RPBE gives a single Cu adatom at an A step (with a square microfacet) of Zr(0001) (remark: the same calculation in r2SCAN+rVV10 missed its lab check on barriers; the slab's magnetism may be an artefact) an edge-diffusion activation barrier at the lower step edge (hop mechanism) of 0.358 eV.